Calculated properties

Within r²SCAN+rVV10, In4Sb3P (Pmm2) is found to have a formation energy of -0.21 eV per atom.
Within DFT-r2SCAN, SrCaFe₂O₅ (#123) is found to have a formation energy of -2.30 eV per atom.